Computed values

Crystal	Symmetry	Case	Theory	Remark	Result
Zn impurity in the Σ5 (001) twist GB of fcc Cu	-	replacing Cu at the most compressed boundary site, coverage of one solute atom per 0.64 nm²	r²SCAN	this method missed its lab check	ΔE_seg (bulk Cu substitutional reference, negative = exothermic segregation) 0.02 eV
the gas-phase reaction Zr(NMe2)3(OtBu) → Zr(NMe2)2(OtBu) + NMe2	-	-	PBE0-D3(BJ)	not checked against measurements	BDE_298 350.7 kJ/mol; reaction entropy at 298 K and 1 bar 195 J/(mol K)
(0001) surface of β-Si3N4 bearing 6.0 NH2 and 6.0 NH per square nanometer	-	gain peak (mostly the scissor of NH2 bonded to Si) in the infrared difference spectrum (after less before, reacting groups only, field normal to the surface, 20 cm-1 line width) of the step N-H* + Hf(MeCp)2Me(OMe) → N-Hf(MeCp)2(OMe)* + CH4, simulation cell of 1.5 nm²	r2SCAN+rVV10	such values missed their lab check in r2SCAN+rVV10; the product may have lower forms	band position (harmonic approximation) 1516 1/cm
hydrogenated amorphous silicon carbonitride (SiCN:H) with 39% H (modelled as Si36N22C28H54)	-	reaction Si-N + CH3OH → Si-OCH3 + H-N of one molecule with one Si-N bond, at one 1.75 Å bond picked for a low transition state, with the attacked Si bonded to 1 H and 3 N, and the leaving N to 3 Si at angles of 113° and 122° to the bond	r2SCAN on r2SCAN+rVV10 geometries	the same calculation in r2SCAN+rVV10 missed its lab check on reaction energies; the glass is a bond-switching model	reaction energy relative to the gas-phase molecule and the pristine glass (negative = exothermic) -0.01 eV
Au	Fm-3m	Ir on Au's site at the top of the slip by 1/6[11-2] on (111)	PBEsol on r2SCAN geometries	not checked against measurements	ΔE_seg (site adjacent to the fault plane, nearest position, negative = segregation favored) 0.126 eV; ΔE_seg (most favorable site near the fault, negative = segregation favored) 0.010 eV
ferroelectric o-phase (Pca21) Hf0.5Zr0.5O2 (001) layer between two grounded Au (111) contacts	-	8 cation layers, ordered cation arrangement, fcc gold pseudomorphic to the film, single ferroelectric domain, abrupt junctions, P relative to centrosymmetric cubic fluorite	r2SCAN+rVV10	not checked against measurements	mean bulk cation–anion polar displacement along the out-of-plane direction 0.29 Å
Si(100)-(2×1), with one H on each dimer atom	-	loss peak (mostly the Si-H stretch of SiH bonded to three Si) in the infrared difference spectrum (after less before, reacting groups only, field normal to the surface, 20 cm-1 line width) of the step Si-H* + Hf(NEtMe)4 → Si-NEtMe* + HfH(NEtMe)3, 1.2 nm² cell	r2SCAN+rVV10	not checked against measurements; this method's intensities are noisy on Si and Ge, and weak ones by twofold or more; the product may have lower forms	integrated IR intensity of a single line as high as the loss peak, per cell 17 km/mol
RuCp2 adsorbed on bare monoclinic HfO2(-111)	-	non-dissociative adsorption, θ = 0.76 nm⁻²	r2SCAN+rVV10	-	shortest bond length between an C atom of the adsorbate and an Hf atom of the surface 3.06 Å; maximum change in Ru–C bond length upon adsorption -0.011 Å; largest adsorption-induced change in C-C bond length 0.010 Å
AlN(10-10) fully covered with Al–NH2 and N–H groups (one adsorbate per top-layer Al or N)	-	band of the antisymmetric N-H stretch of weakly hydrogen-bonded NH2 bonded to Al (6 modes per cell), simulation cell of 0.9 nm²	rev-vdW-DF2	-	mean harmonic wavenumber weighted by IR intensity 3445 1/cm
bare NiAl(110) surface	-	C atom (bonded to 3 H and C) of intact adsorbed EtOH, adsorbed at a surface density of 1.08 × 10¹⁴ per cm²	RPBE ΔSCF on r2SCAN+rVV10 geometries	not checked against measurements; the hole is probably overscreened in this small cell	core-level C 1s binding-energy shift (relative to C bonded to 3 H and C in gaseous EtOH, after adding the adsorbate-free surface's work function) -0.47 eV
cyclo[C(CHC)CH(O)CHCHCHCH] adsorbed on Ru(10-15)	-	-	RPBE//rev-vdW-DF2	the same calculation in rev-vdW-DF2 missed its lab check	energy of formation from CH4(g), H2O(g) and H2(g) 9.63 eV
gas-phase dissociation SiH2(NMe2)2 → SiH(NMe2)2 + H	-	-	r2SCAN-D4//ωB97X-D3(BJ)	not checked against measurements	D_0 3.69 eV
the reaction Al(C2H5)Cl2* → AlCl2* + C2H5* on Al/Sc-terminated Al3Sc(111)	-	-	r2SCAN+rVV10//rev-vdW-DF2	this method puts whole depositions too far uphill	surface reaction energy ΔE, each adsorbate in its own cell 0.11 eV
protolytic elimination of HCl from SiCl4 + HN(CH3)2 to form SiCl3N(CH3)2 in the gas phase	-	-	r2SCAN-D4//ωB97X-D3(BJ)	-	molar reaction enthalpy ΔrH at T = 298 K 12.1 kJ/mol
gaseous InCl2(NiPr2)⁺	-	doublet, cation of: dichloro(diisopropylamido)indium	ωB97X-D3(BJ)	-	zero point energy (ZPE) 5.363 eV
wurtzite Al0.67Sc0.33N with Zn on 4.17% of the cation sites and O on 4.17% of the anion sites	-	stress-free, one quasi-random Al30Sc16Zn2N46O2 cell, single domain	r²SCAN	not checked against measurements	stiffness matrix element C11 305 GPa; stiffness matrix element C12 150 GPa; stiffness matrix element C13 129 GPa; stiffness matrix element C33 194 GPa; stiffness matrix element C44 101 GPa
gas-phase EI fragmentation pathway Y(SH)2 + e⁻ → [Y(SH)]⁺ + SH + 2e⁻	-	-	CCSD(T)//ωB97X-D3(BJ)	not checked against measurements	thermochemical onset at 0 K 9.97 eV
the reaction CH2CH* → CH2C* + H* on Si-terminated C54-TiSi2(111)	-	-	optB88-vdW//rev-vdW-DF2	not checked against measurements	surface reaction energy ΔE, each adsorbate in its own cell 0.30 eV
the gas-phase reaction [Mo(NMe2)5]2 → 2 Mo(NMe2)5	-	-	ωB97M(2)//PBE0-D3(BJ)	not checked against measurements; a ground state's spin is unsure; the dimer is a loose pair	ΔH_diss(298 K) 26.3 kJ/mol
w-Al0.67Sc0.33N(0001) capacitor (Al(111) electrodes, shorted, V = 0)	-	8 cation planes thick, ordered alloy with zigzag chains of the rarer cation, fcc Al strained to fit the film, abrupt single-domain model, with 1/3 N removed and 1/3 O added for each outermost cation at its top interface, polarized toward the top interface	PBEsol on r2SCAN+rVV10 geometries	the same calculation in HSE06 missed its lab check; an electrode reconstructed; a band edge may be pinned at the Fermi level	conduction-band offset from the electrode Fermi level (P away from the interface) 0.69 eV; n-type SBH (polarization into the interface) 0.24 eV; depth of the valence-band maximum below the electrode Fermi level (P away from the interface) 2.05 eV; φBp at the interface where P points from the film into the electrode 2.49 eV
porous methylated silica glass (SiCOH) containing two CH3 groups per three Si (modeled by Si27C18O45H54)	-	reaction Si-O + HBr → Si-Br + H-O of one molecule with one Si-O bond, local geometry of one 1.63 Å bond selected for low product-state energy: target Si linked to 3 O and 1 C, outgoing O to 2 Si with a bridging angle of 151°	PBE0-D3(BJ) on r2SCAN+rVV10 geometries	not checked against measurements; the glass is a bond-switching model	energy of the pre-reaction complex relative to the gas-phase molecule and the bare glass -0.38 eV
dissociative ionization of gas-phase AsFCl2 by electron impact to give AsFCl⁺ + Cl + 2e⁻	-	-	B2GP-PLYP-D3(BJ)//ωB97X-D3(BJ)	not checked against measurements	thermochemical onset at 0 K 12.04 eV
4H-SiC	-	Ti at an interstitial site, overall spin moment 2 μB when the defect charge is +2, 3 μB when it is +1	DD-r2SCAN	-	double donor level (+2/+1) above Ev 2.04 eV; double donor level (+2/+1) below Ec 1.46 eV
TiN	Fm-3m	Na migration by the vacancy mechanism, on Ti's site, paired with a vacancy of Ti, rich limits set by the pure elements or spontaneous vacancies, ignoring other compounds	r²SCAN	this method missed its lab check; diffusion in real samples may be far faster	diffusion activation energy at the equilibrium vacancy concentration under Ti-rich conditions 6.02 eV; diffusion activation energy at the equilibrium vacancy concentration under N-rich conditions 3.80 eV
gas-phase dissociative ionization e⁻ + CoCp → Co + Cp⁺ + 2 e⁻	-	-	CCSD(T)//ωB97X-D3(BJ)	not checked against measurements	thermochemical onset at 0 K 11.87 eV
interstitial O in non-crystalline In-Ga oxide of metal ratio In:Ga = 1:1	-	site geometry at q = 0: peroxide, O(1)–Ga 1.92 Å, O(1)–In 2.27 Å, O(2)–Ga 1.91, 2.05 Å	HSE06 (relaxed in HSE06)	a learned potential made the glass; not checked against measurements, and a related check on crystals missed; one site in one model	correlation energy U -0.93 eV
gaseous InCl2(NEtMe)	-	name: dichloro(ethylmethylamido)indium	PBE0-D3(BJ)//ωB97X-D3(BJ)	not checked against measurements; the ion is at best metastable	adiabatic IE 7.79 eV
amorphous SiO2 surface with 4.1 OH groups per nm²	-	band of the torsion of OH bonded to Si (the lower in wavenumber of 2 such; one mode per cell) at the reacting site after the step O-H* + HfCl4 → O-HfCl3* + HCl, simulation cell of 1.5 nm²	GGA-PBEsol	such values missed their lab check in r2SCAN+rVV10; one small patch, and a learned potential made the glass; the product may have lower forms; less sure, as it couples to atoms that were held	band position (harmonic approximation) 468 1/cm
gaseous BH2(SiH3)	-	name: (silyl)borane	ωB97X-D3(BJ)	-	zero point energy (ZPE) 1.196 eV; min. harmonic vib. freq. 81 1/cm; largest harmonic wavenumber 2681 1/cm
C diffusion toward the bulk at the Si-terminated NbSi2(10-12) surface	-	starting at the energetically preferred surface site and ending at the preferred site in the first 2.15 Å below the surface, 1.0 C atoms/nm²	r2SCAN+rVV10 on rescaled rev-vdW-DF2 geometries	not checked against measurements	overall electronic energy barrier (w/o ZPVE) 1.28 eV
P42/nmc-phase Hf0.5Zr0.5O2 whose cation sites are 12.5% Sm and whose O sites are 3.12% vacant, the vacancies compensating the dopant	-	zero external stress, random alloy modelled by one Hf14Zr14Sm4O62 SQS	HSE06 on r2SCAN+rVV10 geometries	not checked against measurements; the tetragonal cell is distorted, and is tetragonal only on average; nearer to cubic than to tetragonal; 4f levels left out	calculated E_gap (counting any defect levels) 5.59 eV
wz-AlN with a cation-site Fe concentration of 4.17%	-	zero external stress, random alloy modelled by one Al46Fe2N48 SQS	LDA	-	open-circuit longitudinal sound velocity along the c axis 10.73 km s⁻¹